First-principles data

Cu [Fm-3m], adsorbed atomic O on the (111) surface, unreconstructed, with the B step (close-packed, with a triangular microfacet), on the vicinal (332) surface with terraces 11.7 Å wide, one O per 7.6 Å of step, with O at the step, bonded to 2 Cu of the step's edge and 1 Cu of the step's foot; DFT-PBEsol (remark: not checked against measurements; on a coarse k-mesh; may be a saddle); energy above the most favorable binding site at the step 0.27 eV